Simulation summary

The Sc-Si pair (Sc_Hf–Si_Hf) in ordered Hf0.5Zr0.5O2 (space group Pc) (polar orthorhombic phase, Hf and Zr in alternate (001) planes, charge 0, spin 1/2, about C1 symmetry, nucleus: Zr with 7 O at 2.01 to 2.50 Å, 2.5 Å from the atom with the most spin) was studied in r²SCAN on HSE06 geometries (remark: a lower, rearranged state exists; the isotropic part lacks core polarization; in a test radical the isotropic part was over 25% off the all-electron value), where its axial ⁹¹Zr hyperfine coupling b (A∥ = a + 2b) equals -0.33 MHz.

Within hybrid DFT (HSE06), Mg on Zr's site next to interstitial H in monoclinic ZrO2 (space group P21/c) (charge 0, spin 1/2, about C1 symmetry, nucleus: Zr with 7 O at 2.05 to 2.31 Å, 2.12 Å from the atom with the most spin) (remark: this charge is never the stable one; the isotropic part lacks core polarization) is found to have an axial ⁹¹Zr hyperfine coupling b (A∥ = a + 2b) of 0.49 MHz.